DFT results

When the band of the bend of CH bonded to two C and Hf (mixed with the C-C stretch of CH bonded to two C and Hf; the highest in wavenumber of 5 such; 4 modes per cell) at the reacting site after the step O-Hf(C5H5)2Cl* + H2O → O-Hf(C5H5)2(OH)* + HCl (earlier: HfCp2Cl2 binds at O-H and loses Cl as HCl) on α-cristobalite SiO2(101) surface with 4.9 single silanol groups per nm² (1.6 nm² cell) is calculated with DFT (PBEsol) (remark: such values missed their lab check in r2SCAN+rVV10; another conformer than in r2SCAN+rVV10; the product may have lower forms), the harmonic wavenumber (intensity-weighted mean) is 1432 cm-1.